DFT results

| Compound | System | Method | Remark | Solute-induced increase in specific grain boundary resistance [fΩ m²] | Resistance-area product [fΩ m²] | Mean reflection coefficient for electrons [%] | G/A (Landauer) [×10¹⁵ S/m²] |
|---|---|---|---|---|---|---|---|
| Cl solute at the bcc Mo Σ17(530)[001] STGB | taking the place of molybdenum atoms, 3.46 solute atoms per square nanometre | PBEsol + Landauer transport | the same calculation in r2SCAN missed its lab check on pure metals' clean boundaries; the solute changed the boundary's structure; may not be converged | 0.393 | 1.20 | 59.9 | 0.4970 |
| sulfur replacing nickel at a Σ5 (210)[001] symmetrical tilt boundary in CsCl-structured NiAl | 1.36 at/nm² of solute | PBEsol + Landauer transport | the same calculation in r2SCAN missed its lab check on pure metals' clean boundaries; may not be converged | 0.222 | 1.01 | 50.7 | 0.5042 |
| Zn at the Σ9 (221)[1-10] symmetric tilt grain boundary in fcc Cu | substituting for Cu, 5.21 solute atoms per nm² | LAK + Landauer transport | the same calculation in r2SCAN missed its lab check on pure metals' clean boundaries; may not be converged | 0.022 | 0.276 | 23.9 | 0.8657 |
| W solutes at the symmetric Σ7 (21-30)[0001] tilt boundary in hcp Ru | taking the place of ruthenium atoms, 1.64 solute atoms per square nanometre | LAK + Landauer transport | the same calculation in r2SCAN missed its lab check on pure metals' clean boundaries; may not be converged | 0.069 | 0.648 | 48.8 | 0.7528 |
| substitutional Al on the Ru site of the Σ9(221)[1-10] symmetric tilt grain boundary in CsCl-type RuAl | 1.25 at/nm² of solute | LAK + Landauer transport | the same calculation in r2SCAN missed its lab check on pure metals' clean boundaries; may not be converged | 0.276 | 1.18 | 61.8 | 0.5253 |